DFT results

Within r2SCAN meta-GGA, KS2Cl7 in P-1 is found to have an E_f of -0.6 eV atom⁻¹.
Mo₂PH in P6₃/mmc, #194 was studied in r2SCAN meta-GGA, where its E_f equals -0.4 eV atom⁻¹.
Within r2SCAN meta-GGA, NaSrBiF6 in P-3 is found to have an E_f of -3.3 eV atom⁻¹.
Within r2SCAN meta-GGA, MoZrP₂ in Imm2, #44 is found to have an E_f of -1.0 eV atom⁻¹.
Tl2(BH4)Br in R3m was studied in r2SCAN+rVV10, where its E_f equals -0.3 eV atom⁻¹.
Within r2SCAN+rVV10, BaPoO₃ in R3̄c, #167 is found to have an E_f of -2.0 eV atom⁻¹.
Rb3Ta2AsS11 in Cc was studied in r2SCAN+rVV10, where its E_f equals -1.0 eV atom⁻¹.
Within r2SCAN meta-GGA, Sr2Pd2SiP in P-6m2 is found to have an E_f of -0.9 eV atom⁻¹.